formula; space group; case; functional; work function [eV]
Sc8Si4S5; C2/m, #12; (001)-oriented surface; DFT (r2SCAN); 5.9
HoPt; Cmcm, #63; (101)-oriented surface; DFT (r2SCAN); 3.5
LaRu2SbN; Cmcm; (110) surface; DFT (r2SCAN); 2.7
Sc3Hf4Co4Cu3Sn3Sb4; Imm2, #44; (110)-oriented surface, non-spin-polarized; DFT (r2SCAN); 4.0
TiSn2; P6_222, #180; (0001)-oriented surface; DFT (r2SCAN); 4.1
Hf3Ni2Si3; Cmcm, #63; (001)-oriented surface, non-spin-polarized; DFT (r2SCAN); 4.8
W4Pt2C3; P6_3/mmc, #194; (0001)-oriented surface; DFT (r2SCAN); 4.9
CsC9; C2/m; (010) surface; DFT (r2SCAN); 2.0
Hf2NSe2; R-3m, #166; (0001)-oriented surface; vdW-DF-cx; 5.4
HfZr2; Cmcm; (112) surface; DFT (r2SCAN); 3.4
A15 Mo3Sn; Pm-3n; (211) surface; DFT (PBEsol); 4.4
Sr2La2As3; R-3m, #166; (0001)-oriented surface; r²SCAN+rVV10; 3.0
Ta3Ga2Si4; Fddd, #70; (031)-oriented surface; DFT (r2SCAN); 4.3
Mn2NbGa; Fm-3m, #225; (110)-oriented surface; DFT (r2SCAN); 4.4
SrCoAl2; Cmcm, #63; (010)-oriented surface; DFT (r2SCAN); 2.2
ScCoSb; F-43m; (110) surface; DFT (r2SCAN); 3.9
Os4ZnAl6Ge; P2, #3; (001)-oriented surface; DFT (r2SCAN); 4.5
Mn3FeCo4Sb2; I4/mmm; (001) surface; DFT (r2SCAN); 4.1
ScSn2; P6_222, #180; (20-21)-oriented surface; DFT (r2SCAN); 3.8
Ba2La2ThSb3S2; I4/mmm; (001) surface; r²SCAN+rVV10; 1.6
BC7; P6_3/mmc, #194; (0001)-oriented surface; r²SCAN+D4; 5.5
NiRh3; Pm-3m; (221) surface; DFT (r2SCAN); 4.7
Mo3NH3; P-3m1; (0001) surface; DFT (r2SCAN); 4.1
Ta3Co2Pd2; I4/mmm, #139; (001)-oriented surface; DFT (r2SCAN); 4.9
Ta6CN2; P312, #149; (2-1-12)-oriented surface; DFT (PBEsol); 3.8
UCoGeH2; P6_3/mmc, #194; (10-12)-oriented surface; DFT (PBEsol); 3.7
TaNiPd; P4/nmm; (111) surface, no spin; DFT (r2SCAN); 4.3
Ti4Os5Ge; C2/m; (001) surface; DFT (r2SCAN); 4.5
V3Ni; Pm-3n; (110) surface; DFT (r2SCAN); 4.1
Al7Cr3Te14; P-3, #147; (0001)-oriented surface; r²SCAN+rVV10; 4.8
Pt3CuAg5; Cmcm, #63; (041)-oriented surface; r²SCAN+rVV10; 4.8
hexagonal Ni2In; P6_3/mmc, #194; (11-20)-oriented surface, non-spin-polarized; DFT (r2SCAN); 4.6